DFT results

Within DFT-PBEsol, a (001) film of MoPt2 (about 12 Å thick, with Ag for the outermost Pt) is found to have a mean nearest-neighbor separation of 2.712 angstrom, a height difference Δz between the highest and lowest atoms of 11.33 angstrom and a d_NN between a substituted site and the rest of the film of 2.846 angstrom.

A two-dimensional crystal of ordered InSe0.5S0.5 in R3m (3L) was studied in rVV10, where its electron effective mass m* equals 0.15 mₑ.